formula  case  functional  remark  coverage-induced shift of the transition-state energy from its clean-surface value, both relative to the gas phase [eV]
HCOOH* → COOH* + H* on Ru(10-15) precovered with 8.9 O/nm²  slab cell with a surface area of 1.35 nm²  rev-vdW-DF2  this method missed its lab check on clean surfaces' barriers; the layer rearranges into a higher form than its reference, and a lower one may exist; the search may have missed a lower arrangement of the layer; the clean surface's value is doubtful  1.14
elementary step H2O* → OH* + H* on Ir(111) precovered with 1.9 cyclopentadienyl groups per nm²  slab cell with a surface area of 1.61 nm²  optB88-vdW//rev-vdW-DF2  the same calculation in rev-vdW-DF2 missed its lab check on clean surfaces' barriers; the layer has a lower arrangement that the search missed; counts from the reactant's rearranged layer; the top may be too high, as its layer is in a higher form than the reactant's; it binds differently on the clean surface; the clean surface's cell may differ in width  0.07
Co(CH2CHCH2)(CO)3* dissociation to Co(CO)3* and CH2CHCH2* on the Si-terminated CoSi2(111) surface at a precoverage of 6.1 Co nm⁻²  slab cell with a surface area of 1.49 nm²  optB88-vdW//rev-vdW-DF2  the same calculation in rev-vdW-DF2 missed its lab check on clean surfaces' barriers; the barrier may be far too high, as the path may not begin at the reactant's lowest pose; a lower path, on which other bonds change too, may exist; only an estimate, as no saddle converged; it binds differently on the clean surface; the clean surface's value is doubtful  -1.88
elementary step Rh(CH2CHCH2)(CO)2* → Rh(CO)2* + CH2CHCH2* on Rh(211) at an H precoverage of 11.2 nm⁻²  slab cell with a surface area of 1.07 nm²  RPBE//rev-vdW-DF2  it binds differently on the clean surface; the clean surface's value is doubtful  1.57
loss of one H atom from adsorbed CH3CH2OH to the Mo(110) surface, leaving CH3CH2O* and H*, at a C6H6 precoverage of 1.7 per nm²  slab cell with a surface area of 1.75 nm²  r2SCAN+rVV10//rev-vdW-DF2  the same calculation in rev-vdW-DF2 missed its lab check on clean surfaces' barriers; the clean surface's cell may differ in width  0.07
fragmentation of adsorbed SiH3CH3 into adsorbed SiH2CH3 and one hydrogen adatom on the Si-terminated (111) face of C54 TiSi2 precovered with fluorine at an areal density of 15.4 atoms/nm²  slab cell with a surface area of 1.36 nm²  rev-vdW-DF2  this method missed its lab check on clean surfaces' barriers; the layer has a lower arrangement that the search missed; the surface itself rearranges; counts from the reactant's rearranged layer; the top may be too high, as its layer is in a higher form than the reactant's; may include a further rebuilding of the surface; it binds differently on the clean surface; the clean surface's value is doubtful  2.15